With DFT-LDA, we obtain for SrBi2O6(11-20) (P-31m) (8.4 Å slab) (remark: doubtful: it includes the strain energy of another functional's geometry) a surface energy of 1.21 J m-2.
With PET-OMAD-S (machine-learned potential), we obtain for TaVC2(110) (P4/mmm) (10.8 Å slab) a surface energy of 1.42 J m-2.
With DFT-LDA, we obtain for TiGeO4 (Immm) (remark: doubtful: the cell and its end members may not have kept one structure) a mixing enthalpy with respect to I4/mmm TiO2 and I4/mmm GeO2 of -33.36 meV atom⁻¹.
With B3LYP, we obtain for AlGa2As3 (I-4m2) a calculated VBM–CBM gap of 1.71 eV.
With HSE06@PBE, we obtain for vacancy-ordered double perovskite cesium hexaiodoplatinate(111) (6.5 Å slab) an electron affinity χ of 4.27 eV.
Calculations on a neutral tungsten-on-selenium antisite defect (WSe) in a sheet of tungsten diselenide (supercell size: 36 atoms) with GGA-PBE yield a height difference Δz between the highest and lowest atoms of 3.478 Å, an average nearest-neighbor outward relaxation at the defect site of 0.020 Å and a largest displacement of a host atom of 0.092 Å.
With PET-OMat-S (machine-learned potential), we obtain for CaCu5-type LaCu5 a volume of 15.9 Å3/atom.
With GGA-PBEsol, we obtain for a thin (10-10)-oriented layer of zinc(II) oxide (~8 Å thick, outermost O replaced by S) (remark: doubtful) an E_vac − E_F of 4.98 eV.
Calculations on ordered HgTe0.75Se0.25 (P-43m) with r²SCAN+D3(BJ)-ATM yield a highest phonon frequency at q = 0 for the cell used in the calculation of 149.7 cm^-1 and a mixing enthalpy with respect to F-43m HgTe and F-43m HgSe of 8.569 meV atom⁻¹.
With r²SCAN, we obtain for gold substituting for copper (AuCu) in MoIrCuAl6 (Cm) (1-in-4 replacement) a substitutional energy of -0.77 eV.
Calculations on indium(001) (Im-3m) (7.4 Å slab) with LDA+SOC (remark: doubtful: the k-mesh, or the interpolation on it, may be too coarse) yield a near-Fermi-level density of states (DOS, window half-width ≈ 0.2 eV) of 0.345 states/eV per atom.
With HSE, we obtain for a sheet of ScSbSe2Te (R3m) (1 layer) (remark: doubtful) an ionisation energy of 6.30 eV.
Calculations on rhombohedral Bi2Se3 (R-3m) with optB88-vdW (remark: doubtful: the gap is so narrow that the bands may be crossed or inverted) yield a calculated E_g (direct) of 0.135 eV. As measured, Bi2Se3 (R-3m) has a band gap of 0.27 eV (tetradymite, 298 K).
Calculations on MnInV2O8 (C2/m) with MACE-MPA-0 (machine-learned potential) (remark: doubtful: the cell and its end members may not have kept one structure) yield a mixing enthalpy with respect to Cmcm MnVO4 and Cmcm InVO4 of -1.187 meV atom⁻¹.
Calculations on a neutral missing hafnium atom (VHf) in hafnium germanate (I41/a) (24-atom cell, μ_i = μ_i(pure element)) with MACE-MPA-0 (machine-learned potential) yield a formation enthalpy of 15.97 eV.
Calculations on MnP-type vanadium monosulfide(001) (11.4 Å slab) with GGA-PBEsol yield a mean distance to the closest neighbouring atom of 2.271 Å, a film thickness (nucleus to nucleus) of 10.24 Å and a shortest interatomic distance of 2.188 Å.
Calculations on V2AlGaO6 (R3) with vdW-DF2 (remark: doubtful: it includes the strain energy of another functional's geometry) yield a mixing enthalpy with respect to R-3 VAlO3 and R-3 VGaO3 of 3.054 meV atom⁻¹.
With GGA-PBEsol, we obtain for a neutral Sn interstitial in SnSSe (P-3m1) (24-atom cell, from the pure elements) (remark: doubtful: it includes the strain energy of another functional's geometry) a formation enthalpy of 0.33 eV.
With MACE-MPA-0 (machine-learned potential), we obtain for HfZrNbN3 (Imm2) a B_0 of 270 GPa.
Calculations on Nb4FeSe8 (C2/m) with DFT-LDA (remark: doubtful: it includes the strain energy of another functional's geometry) yield an E_form of -0.87 eV per atom.
Calculations on vanadium substituting for titanium in tausonite (strontium titanium oxide) (1-in-8 replacement) with GGA-PBE yield a lattice constant a of 3.932 Å, a mean distance between the dopant and its 6 nearest neighbours of 1.932 Å and an atomic volume change ΔΩ/Ω_0 of -0.685 %.
Calculations on CdHg2S3(11-20) (P3m1) (4.2 Å slab) with GGA-PBE yield an ionisation energy of 5.60 eV.
With GGA-PBE, we obtain for B20 PtGa a lattice constant a of 4.972 Å, a mass density of 14.31 g/cm^3, a mean distance to the closest neighbouring atom of 2.623 Å and a shortest interatomic distance of 2.623 Å. When PtGa (P213) is measured, a = 4.91 Å (FeSi type, X-ray diffraction).
With PET-OMat-S (machine-learned potential), we obtain for Co4AlFe3 (Im-3m) a Voigt–Reuss–Hill shear modulus of 88.38 GPa, a VRH Young's modulus of 227.2 GPa and a mixing enthalpy with respect to Pm-3m CoFe and Pm-3m CoAl of 7.360 meV atom⁻¹.